DFT results

formula & case & functional & result \\
\hline
aqueous-phase [Y(H$_3$SiO$_4$)(H$_2$O)$_7$]2+ & dodecahedral, singlet, ligand bound by 1 O, protonated at O ×3; ligand, in any protonation state: silicate & B3LYP-D4/C-PCM with no outer waters & O-H bond length of the most positive H 0.970 Å; zero-point energy 569.1 kJ/mol; coordination number of Y 8 \\
aqueous [Fe(NH3)2(OH)(H2O)2]⁺ & trigonal bipyramidal, quintet & B3LYP-D4/C-PCM with no outer waters & O-H bond length of the most positive H 0.971 Å; zero-point energy 355.5 kJ/mol; coordination number of Fe 5 \\
aqueous-phase [Ru(H$_2$O)$_6$]2+ & singlet octahedral complex & B3LYP-D4/C-PCM with no outer waters & O-H bond length of the most positive H 0.972 Å; zero-point energy 397.6 kJ/mol; harmonic wavenumber of the symmetric stretch of the bonds to Ru 395 cm-1; coordination number of Ru 6 \\
[MoCl$_2$(OH)$_2$(H$_2$O)$_2$]⁻(aq) & octahedral quartet, three unpaired electrons & B3LYP-D4/C-PCM with no outer waters & O-H bond length of the most positive H 0.972 Å; zero-point energy 198.9 kJ/mol; coordination number of Mo 6 \\
[IrCl₅(H₂O)]− in water & octahedral, doublet & B3LYP-D4/C-PCM with no outer waters & O-H bond length of the most positive H 0.975 Å; zero-point energy 82.9 kJ/mol; coordination number of Ir 6 \\
[Co(C$_3$H$_2$O$_4$)$_2$(H$_2$O)$_2$]²⁻(aq) & octahedral, quartet, ligand bound by 4 carboxyl O; ligand, in any protonation state: malonate & B3LYP-D4/C-PCM with no outer waters & O-H bond length of the most positive H 0.971 Å; zero-point energy 410.5 kJ/mol; coordination number of Co 6 \\
aqueous-phase [In(NH$_3$)$_3$(OH)(H$_2$O)$_2$]2+ & singlet octahedral complex & B3LYP-D4/C-PCM with no outer waters & O-H bond length of the most positive H 0.972 Å; zero-point energy 460.2 kJ/mol; coordination number of In 6 \\
aqueous [Pd(NH2OH)(H2O)3]²⁺ & square planar, singlet, ligand bound by 1 amine N, protonated at O on N; ligand, in any protonation state: hydroxylamine & B3LYP-D4/C-PCM with no outer waters & O-H bond length of the most positive H 0.975 Å; zero-point energy 317.5 kJ/mol; coordination number of Pd 4 \\
aqueous [Cu(CH$_3$O$_3$S)(H$_2$O)$_3$] complex & roughly tetrahedral, singlet, ligand bound by 1 sulfuryl O; ligand, in any protonation state: methanesulfonate & B3LYP-D4/C-PCM with no outer waters & O-H bond length of the most positive H 0.971 Å; zero-point energy 327.7 kJ/mol; coordination number of Cu 4 \\
[PbF$_2$(OH)]⁻(aq) & three-coordinate pyramidal, singlet & B3LYP-D4/C-PCM with no outer waters & O-H bond length of the most positive H 0.970 Å; zero-point energy 35.4 kJ/mol; coordination number of Pb 3 \\
[La(C$_4$H$_4$O$_6$)(H$_2$O)$_7$]⁺ dissolved in water & capped square antiprismatic, singlet, ligand bound by 2 carboxyl O, protonated at alcohol O ×2; ligand, in any protonation state: L-tartrate & B3LYP-D4/C-PCM with no outer waters & O-H bond length of the most positive H 0.970 Å; zero-point energy 676.7 kJ/mol; coordination number of La 9 \\
[CrF$_2$(H$_2$O)$_4$]⁺ dissolved in water & octahedral quartet, three unpaired electrons & B3LYP-D4/C-PCM with no outer waters & O-H bond length of the most positive H 0.973 Å; zero-point energy 273.9 kJ/mol; coordination number of Cr 6 \\